Simulation summary

Task: estimate the ωB97M-V/SMD//B3LYP-D4 result for Si–Si bond rupture in aqueous medium with HF as the etching species (silicon represented by the cluster Si(OH)3–SiF3) (3 further explicit waters, etchant at 1 mol/L, associative path) (remark: this method missed its lab check; the change with temperature is unreliable).
Answer: activation free energy at 80 °C (largest rise from the reactants or any earlier minimum) 44.7 kJ mol⁻¹ and log10 of the pseudo-first-order Eyring rate constant per bond in s⁻¹ at 80 °C and 1 mol/L etchant 6.3

Q: What does ωB97M-V/SMD//B3LYP-D4 give for the Si(GeH3)2(OH)-GeH3 + HF2⁻ + NH4⁺ reaction (aqueous, Si-Ge cleavage, SiGe cluster model) (3 further explicit waters, etchant at 1 mol/L, its parts already together, associative path) (remark: this method missed its lab check; the change with temperature is unreliable; ωB97M-V's barriers for Ge and SiGe are far above those from measured etch rates)?
A: The activation free energy at 80 °C (largest rise from the reactants or any earlier minimum) is 70.9 kJ mol⁻¹ and the log10 of the reaction rate per bond in 1/s from the Eyring equation at 80 °C with the preassociated etchant complex at 1 M is 2.4.

Task: estimate the ωB97M-V/SMD//B3LYP-D4 result for the aqueous cleavage of the Si-O bond of Si(OH)3-OC(O)CH3 (a cluster model of deposited SiO2) by acid hydrolysis with H3O⁺ (3 further explicit waters, etchant at 1 mol/L, associative path) (remark: this method missed its lab check; the change with temperature is unreliable; probably too high, as the hydronium must stay beside the bond).
Answer: activation free energy at 80 °C (largest rise from the reactants or any earlier minimum) 71.9 kJ mol⁻¹, log10 of the pseudo-first-order Eyring rate constant per bond in s⁻¹ at 80 °C and 1 mol/L etchant 2.2, activation free energy at 160 °C (largest rise from the reactants or any earlier minimum) 89.3 kJ mol⁻¹ and log10 of the pseudo-first-order Eyring rate constant per bond in s⁻¹ at 160 °C and 1 mol/L etchant 2.2

Q: What does ωB97M-V/SMD//B3LYP-D4 give for aqueous-phase silicon–nitrogen bond scission by H2F3⁻ in silicon oxynitride modeled as the Si(OSiH3)(NH2)2-NHSiH3 cluster (3 further explicit waters, etchant at 1 mol/L, associative path) (remark: this method missed its lab check; the change with temperature is unreliable; probably overstates the barrier, as another protonated group would leave first; ωB97M-V's Si-N barriers are far below those from measured etch rates)?
A: The activation free energy at 80 °C (largest rise from the reactants or any earlier minimum) is 58.4 kJ mol⁻¹ and the log10 of the pseudo-first-order Eyring rate constant per bond in s⁻¹ at 80 °C and 1 mol/L etchant is 4.2.

Q: What does ωB97M-V/SMD//B3LYP-D4 give for the aqueous cleavage of the Zr-O bond of Zr(OH)3-OZr(OH)3 (a cluster model of ZrO2) by OH⁻ (2 further explicit waters, etchant at 1 mol/L, hydrolysis) (remark: this method missed its lab check; the change with temperature is unreliable; the metal has fewer neighbors than in many solids, so may react far more easily than its film; the metal may hold too few waters; ωB97M-V's barriers on metals are below measured ones; forms with a further bridge, which can be much lower, were left out)?
A: The activation free energy at 80 °C (largest rise from the reactants or any earlier minimum) is 49.0 kJ mol⁻¹ and the log10 of the pseudo-first-order Eyring rate constant per bond in s⁻¹ at 80 °C and 1 mol/L etchant is 5.6.

Q: What does ωB97M-V/SMD//B3LYP-D4 give for the Ge(GeH3)2(OH)-GeH3 + ClO⁻ reaction (aqueous Ge-Ge oxidation, cluster model of Ge) (3 further explicit waters, etchant at 1 mol/L, one-step oxidation) (remark: this method missed its lab check; the change with temperature is unreliable; only the oxidant's O transfer was searched, and its Cl transfer may be much faster; ωB97M-V's barriers for Ge and SiGe are far above those from measured etch rates)?
A: The activation free energy at 80 °C (largest rise from the reactants or any earlier minimum) is 101.3 kJ mol⁻¹ and the log10 of the pseudo-first-order Eyring rate constant per bond in s⁻¹ at 80 °C and 1 mol/L etchant is -2.1.

Task: estimate the ωB97M-V/SMD//B3LYP-D4 result for HF-induced Si–H bond breaking in the silicon model cluster SiH(SiH3)F–H in water (3 further explicit waters, etchant at 1 mol/L, associative path) (remark: this method missed its lab check; the change with temperature is unreliable).
Answer: activation free energy at 80 °C (largest rise from the reactants or any earlier minimum) 66.6 kJ mol⁻¹ and log10 of the pseudo-first-order Eyring rate constant per bond in s⁻¹ at 80 °C and 1 mol/L etchant 3.0

Task: estimate the ωB97M-V/SMD//B3LYP-D4 result for aqueous-phase rupture of the Si–H bond of SiH3-H by the OH⁻ anion, with the N(CH3)4⁺ cation (3 further explicit waters, etchant at 1 mol/L, its parts already together, associative path) (remark: this method missed its lab check; the change with temperature is unreliable; rough, as its top isn't a saddle).
Answer: activation free energy at 80 °C (largest rise from the reactants or any earlier minimum) 52.3 kJ mol⁻¹ and log10 of the reaction rate per bond in 1/s from the Eyring equation at 80 °C with the preassociated etchant complex at 1 M 5.1

Q: What does ωB97M-V/SMD//B3LYP-D4 give for aqueous-phase scission of the aluminum–nitrogen bond in AlCl2(H2O)-NH2 (a molecular model for AlN) by HBr (3 further explicit waters, etchant at 1 mol/L, its parts already together, a path on which the metal first binds the new group) (remark: this method missed its lab check; the change with temperature is unreliable; the metal has fewer neighbors than in many solids, so may react far more easily than its film; the metal may hold too few waters; ωB97M-V's barriers on metals are below measured ones)?
A: The activation free energy at 80 °C (largest rise from the reactants or any earlier minimum) is 92.6 kJ mol⁻¹ and the log10 of the reaction rate per bond in 1/s from the Eyring equation at 80 °C with the preassociated etchant complex at 1 M is -0.8.

Task: estimate the ωB97M-V/SMD//B3LYP-D4 result for hydrolysis of the Sc–N bond in the ScN cluster model ScCl2(H2O)-NHSc(OH)2(H2O) by H2O in aqueous solution (3 further explicit waters, in pure water, hydrolysis) (remark: this method missed its lab check; the change with temperature is unreliable; the metal has fewer neighbors than in many solids, so may react far more easily than its film; the metal may hold too few waters; ωB97M-V's barriers on metals are below measured ones; forms with a further bridge, which can be much lower, were left out).
Answer: activation free energy at 80 °C (largest rise from the reactants or any earlier minimum) 70.0 kJ mol⁻¹, lg(k/s⁻¹) per bond from Eyring theory in pure H2O at 80 °C 2.5, activation free energy at 160 °C (largest rise from the reactants or any earlier minimum) 72.2 kJ mol⁻¹ and lg(k/s⁻¹) per bond from Eyring theory in pure H2O at 160 °C 4.2

Q: What does ωB97M-V/SMD//B3LYP-D4 give for the aqueous cleavage of the Y-O bond of YCl2(H2O)-OY(OH)2(H2O) (a cluster model of Y2O3) by HF with H3O⁺ (3 further explicit waters, etchant at 1 mol/L, its parts already together, a path on which the metal first binds the new group) (remark: this method missed its lab check; the change with temperature is unreliable; the metal has fewer neighbors than in many solids, so may react far more easily than its film; the metal may hold too few waters; ωB97M-V's barriers on metals are below measured ones; forms with a further bridge, which can be much lower, were left out)?
A: The activation free energy at 80 °C (largest rise from the reactants or any earlier minimum) is 35.1 kJ mol⁻¹ and the log10 of the reaction rate per bond in 1/s from the Eyring equation at 80 °C with the preassociated etchant complex at 1 M is 7.7.

Task: estimate the ωB97M-V/SMD//B3LYP-D4 result for the aqueous oxidation of the Si-Ge bond of SiH2(GeH3)-GeH3 (a cluster model of SiGe) by HO2⁻ (4 further explicit waters, etchant at 1 mol/L, multistep oxidation) (remark: this method missed its lab check; the change with temperature is unreliable; ωB97M-V's barriers for Ge and SiGe are far above those from measured etch rates).
Answer: activation free energy at 80 °C (largest rise from the reactants or any earlier minimum) 59.2 kJ mol⁻¹ and log10 of the pseudo-first-order Eyring rate constant per bond in s⁻¹ at 80 °C and 1 mol/L etchant 4.1